According to DFT (r2SCAN), Nb grain-boundary diffusion in the (112̄2)[11̄00] symmetric tilt GB of HCP Ru (remark: this method missed its lab check) has a Q ∥ [11̄00] (incl. any defect formation) of 4.21 eV, a Q ∥ [112̄3̄] (incl. any defect formation) of 3.67 eV, a minimum activation energy over directions, referenced to bulk diffusion of -1.39 eV and an activation energy in the easiest direction minus the bulk value, plus the segregation energy of -1.74 eV. According to DFT (r2SCAN), chlorine diffusion in bulk face-centered cubic iridium (remark: this method missed its lab check) has an Arrhenius activation energy for diffusion, including any point-defect formation term of 3.19 eV. According to DFT (PBEsol), Th diffusion along the coincidence interface of Ir(111) with TiN(001) (matched at 16:11 surface cells, rotated by 4.3°, TiN strained by 3.6% and 0.3%) (remark: the same calculation in r2SCAN missed its lab check; an idealized interface) has a Q ∥ [1̄01] (incl. any defect formation) of 3.32 eV, a Q ∥ [12̄1] (incl. any defect formation) of 3.32 eV, a minimum activation energy over directions, referenced to bulk diffusion of -0.06 eV and an activation energy in the easiest direction minus the bulk value, plus the segregation energy of -2.05 eV.